Simulation summary

PBEsol ΔSCF on r2SCAN+rVV10 geometries run on bare Rh(111) surface, surface Rh atom (bonded to 9 Rh, and to F of the adsorbate; level with the adsorbate-free surface's top heavy atom; one of 8 alike) beside reacted ClF3 (split into Cl (on Rh) and 3 × F (on Rh)), areal coverage of 1.01 per square nanometer (remark: its lab check passed, but had no case like this; other products may be lower) finished: Rh 3d5/2 core-electron binding energy (CEBE) from E_F on a scale anchored to one measured line = 306.91 eV, Rh 3d5/2 chemical shift referenced to the substrate's own Rh 3d5/2 line = -0.31 eV